1. Mo₃CrN₄ (101̄0) in P3̄m1, no. 164, film thickness 9.7 Å: GGA-PBEsol (remark: doubtful) mean distance to the closest neighbouring atom 2.058 Å, film thickness (nucleus to nucleus) 8.726 Å, min. internuclear distance 1.892 Å
2. Sn₃Te₂ (0 1 0) in P2₁/m, no. 11, film thickness 4.0 Å: GGA-PBE mean distance to the closest neighbouring atom 2.981 Å, film thickness (nucleus to nucleus) 2.411 Å, min. internuclear distance 2.966 Å
3. TaNbW₂Si₈ (0 1 0) in Cmm2, no. 35, film thickness 8.0 Å: GGA-PBEsol mean distance to the closest neighbouring atom 2.530 Å, film thickness (nucleus to nucleus) 6.422 Å, min. internuclear distance 2.512 Å
4. BaSrHf₂O₆ (1 0 0) in I4̄2m, no. 121, film thickness 8.7 Å: GGA-PBEsol mean distance to the closest neighbouring atom 2.118 Å, film thickness (nucleus to nucleus) 7.790 Å, min. internuclear distance 1.918 Å
5. TiO in P-62m, (10-10) surface, 15.6 Å film: LDA mean distance to the closest neighbouring atom 1.987 Å, film thickness (nucleus to nucleus) 13.85 Å, min. internuclear distance 1.943 Å
6. RuAl, (110) film, about 8 Å thick, with Si for the outermost Al: GGA-PBE mean distance to the closest neighbouring atom 2.525 Å, z_max − z_min of the atomic positions 6.342 Å, first-neighbor distance from a substitutional site to the film's host atoms 2.472 Å
7. HfTiSi2 in Pmc21, (010) surface, 5.1 Å film: GGA-PBE mean distance to the closest neighbouring atom 2.517 Å, film thickness (nucleus to nucleus) 4.274 Å, min. internuclear distance 2.393 Å
8. CoAl₄ (101̄1) in R3̄m, no. 166, film thickness 9.8 Å: GGA-PBE mean distance to the closest neighbouring atom 2.523 Å, film thickness (nucleus to nucleus) 8.734 Å, min. internuclear distance 2.368 Å
9. rutile-type osmium dioxide (1 0 0), film thickness 11.2 Å: GGA-PBEsol mean distance to the closest neighbouring atom 1.943 Å, film thickness (nucleus to nucleus) 10.98 Å, min. internuclear distance 1.927 Å
10. anatase-type zirconia (1 1 0) in I4₁/amd, no. 141, film thickness 5.6 Å: LDA mean distance to the closest neighbouring atom 1.937 Å, film thickness (nucleus to nucleus) 4.511 Å, min. internuclear distance 1.912 Å
11. LiBiO3 in R-3c, (11-20) surface, 10.8 Å film: GGA-PBEsol mean distance to the closest neighbouring atom 1.953 Å, film thickness (nucleus to nucleus) 10.21 Å, min. internuclear distance 1.860 Å
12. TiNiGe (0 1 0) in Pnma, no. 62, film thickness 7.4 Å: GGA-PBEsol mean distance to the closest neighbouring atom 2.378 Å, film thickness (nucleus to nucleus) 6.033 Å, min. internuclear distance 2.306 Å
13. PtCoO₂ delafossite (112̄0), film thickness 7.0 Å: r²SCAN mean distance to the closest neighbouring atom 1.904 Å, film thickness (nucleus to nucleus) 5.680 Å, min. internuclear distance 1.865 Å
14. ordered Cd₀.₈Zn₀.₂Te (1 0 0) in Imm2, no. 44, film thickness 6.9 Å: GGA-PBE mean distance to the closest neighbouring atom 2.751 Å, film thickness (nucleus to nucleus) 5.063 Å, min. internuclear distance 2.613 Å
15. MnFeCo in P3m1, (11-20) surface, 6.1 Å film: GGA-PBEsol (remark: doubtful) mean distance to the closest neighbouring atom 2.369 Å, film thickness (nucleus to nucleus) 5.069 Å, min. internuclear distance 2.337 Å
16. ordered SnS₀.₅Se₀.₅ (1 0 0) in Pmn2₁, no. 31, film thickness 6.2 Å: GGA-PBE mean distance to the closest neighbouring atom 2.570 Å, film thickness (nucleus to nucleus) 3.969 Å, min. internuclear distance 2.420 Å
17. CoCu3 in Pmmm, (110) surface, 6.1 Å film: GGA-PBEsol mean distance to the closest neighbouring atom 2.433 Å, film thickness (nucleus to nucleus) 4.125 Å, min. internuclear distance 2.326 Å
18. ordered CoAs₀.₅Sb₀.₅ (0 1 0) in Cm, no. 8, film thickness 16.4 Å: GGA-PBEsol mean distance to the closest neighbouring atom 2.333 Å, film thickness (nucleus to nucleus) 14.97 Å, min. internuclear distance 2.192 Å
19. InGaAlP₃ (112̄0) in P3m1, no. 156, film thickness 7.9 Å: GGA-PBEsol mean distance to the closest neighbouring atom 2.366 Å, film thickness (nucleus to nucleus) 6.771 Å, min. internuclear distance 2.312 Å
20. Ta₃CN₂ (0 1 0) in Amm2, no. 38, film thickness 18.4 Å: GGA-PBE mean distance to the closest neighbouring atom 2.077 Å, film thickness (nucleus to nucleus) 17.48 Å, min. internuclear distance 1.980 Å
21. Bi₃SbTe₆ in Cm, no. 8, ultrathin sheet, 1-layer: PBE+D3(BJ) mean distance to the closest neighbouring atom 3.051 Å, z_max − z_min of the atomic positions 7.554 Å, lattice constant a 4.311 Å, unit cell dimension b 7.482 Å
22. cobalt, slab model of the (111) surface, roughly 8 Å in thickness, outermost Co sites occupied by Ni: GGA-PBE mean distance to the closest neighbouring atom 2.469 Å, z_max − z_min of the atomic positions 6.016 Å, first-neighbor distance from a substitutional site to the film's host atoms 2.470 Å
23. ordered Hf₀.₂Zr₀.₈N (0 1 0) in Immm, no. 71, film thickness 6.8 Å: GGA-PBEsol mean distance to the closest neighbouring atom 2.203 Å, film thickness (nucleus to nucleus) 4.727 Å, min. internuclear distance 2.124 Å
24. delafossite PdCoO2 in R-3m, (11-20) surface, 4.3 Å film: GGA-PBE mean distance to the closest neighbouring atom 1.882 Å, film thickness (nucleus to nucleus) 2.804 Å, min. internuclear distance 1.833 Å